Computed values

RPBE on rescaled rev-vdW-DF2 geometries run on substitutional P at a site 4.6 Å below the W(100) surface (remark: the same calculation in rev-vdW-DF2 missed its lab check on pure metals) finished: E_form(P_W) with respect to PH₃(g) − 3/2 H₂(g) and solid W = 1.98 eV